compound, space group, case, functional, remark, E_surf [J m⁻²]
Ca₈PN₄, "F-43m, #216", "(001) slab, 5.2 Å thick film", HSE06, doubtful: it includes the strain energy of another functional's geometry, 0.48
Y₆C₂N, "C2/m, #12", "(010) slab, 3.5 Å thick film", LDA, doubtful: it includes the strain energy of another functional's geometry, 1.43
AlPt₂Ti, "P4/mmm, #123", "(110) slab, 8.0 Å thick film", PBEsol, -, 1.98
CuCo₂Sc₄, "R-3m, #166", "(0001) slab, 21.1 Å thick film", r2SCAN+rVV10, -, 1.28
IrW, "P4/mmm, #123", "(110) slab, 7.8 Å thick film", GAM, -, 3.90
BaPd2Ge, R-3m, "(10-10) surface, 12.6 Å film", PET-OMAD-S (machine-learned potential), -, 1.01
FeB-type TiB, -, "(110) slab, 4.1 Å thick film", MACE-MPA-0 (machine-learned potential), -, 3.18
Al₂Ni₂Ru₃Ti₃, "Amm2, #38", "(010) slab, 8.3 Å thick film", r2SCAN, -, 2.31
Te, Pm-3m, "(001) surface, 9.7 Å film", HSE06, doubtful: it includes the strain energy of another functional's geometry, 0.12
Ag₅Au₄, "I4/mmm, #139", "(110) slab, 12.2 Å thick film", PBEsol, -, 1.11
Cd4HgO5, C2/m, "(100) surface, 14.4 Å film", r2SCAN, -, 1.54
Au₆MgBa₂Si, "R-3m, #166", "(11-20) slab, 13.5 Å thick film", HISS, doubtful: it includes the strain energy of another functional's geometry, 0.65
Mo₄W₃Ta, "Immm, #71", "(010) slab, 6.7 Å thick film", HISS, doubtful: it includes the strain energy of another functional's geometry, 3.81
AlAu₄Pd, "Amm2, #38", "(010) slab, 6.0 Å thick film", SevenNet-0 (machine-learned potential), -, 0.96
BaZnInGa2, Imm2, "(100) surface, 11.3 Å film", PBEsol, -, 0.79
NbHf₄C₂N₃, "Cm, #8", "(010) slab, 4.5 Å thick film", PBEsol, -, 1.86
AlCu₄Ag₂, "R3m, #160", "(11-20) slab, 6.8 Å thick film", optB88-vdW, doubtful: it includes the strain energy of another functional's geometry, 1.34
Pt₄B, "R-3m, #166", "(0001) slab, 5.3 Å thick film", MACE-MPA-0 (machine-learned potential), -, 1.20
ordered ZnS₀.₂₅Te₀.₇₅, "I-42m, #121", "(100) slab, 14.7 Å thick film", SOGGA, doubtful: it includes the strain energy of another functional's geometry, 0.70
CrRu5, Cm, "(010) surface, 4.0 Å film", PET-OMat-S (machine-learned potential), -, 2.94
Co₃U₂Si, "P6₃/mmc, #194", "(10-10) slab, 13.1 Å thick film", PBEsol, -, 2.53
Bi₂CaF₈, "I4/mmm, #139", "(101) slab, 10.0 Å thick film", r2SCAN+SOC, doubtful: it includes the strain energy of another functional's geometry, 0.26
RuNbP, "Pnma, #62", "(001) slab, 14.3 Å thick film", LDA, doubtful: it includes the strain energy of another functional's geometry, 3.17
SnGa₂Pt₇, "I4/mmm, #139", "(100) slab, 8.1 Å thick film", r2SCAN+SOC, doubtful: it includes the strain energy of another functional's geometry, 1.68
AlGa₂AgLa, "I-4m2, #119", "(100) slab, 4.3 Å thick film", SG4, -, 1.35
NaHF₂, "Pnnm, #58", "(001) slab, 8.6 Å thick film", r2SCAN, -, 0.38
Pb2SeTe, P4/nmm, "(001) surface, 12.6 Å film", PET-OMat-S (machine-learned potential), -, 0.10
ordered Ga₀.₄Al₀.₆Sb, "I-4m2, #119", "(100) slab, 4.3 Å thick film", PET-MAD-S 1.6 (machine-learned potential), -, 0.52
NiCoSi, "Pnma, #62", "(110) slab, 8.8 Å thick film", HSE03, doubtful: it includes the strain energy of another functional's geometry, 0.68
PdY₂As₂, "P6₃mc, #186", "(11-20) slab, 6.4 Å thick film", SevenNet-0 (machine-learned potential), -, 1.11
CsRbTlSb, Imm2, "(100) surface, 4.6 Å film", HSE06, doubtful: it includes the strain energy of another functional's geometry, 0.19
VMg₄O₅, "I4/m, #87", "(001) slab, 8.5 Å thick film", optB88-vdW, not the ground state; doubtful: it includes the strain energy of another functional's geometry, 1.24